formula  space group  functional  result
VNbN2  P-6m2  PBE  unit-cell edge length a 2.893 Å; length of lattice vector c 5.361 Å; crystal density 7.343 g cm⁻³; average nearest-neighbor distance ⟨dNN⟩ 2.120 Å; shortest N–X distance (X in the first shell) 2.097 Å; d_max from N to its first coordination shell 2.188 Å
YScGaN3  Imm2  BLYP  electron effective mass m* 0.42 mₑ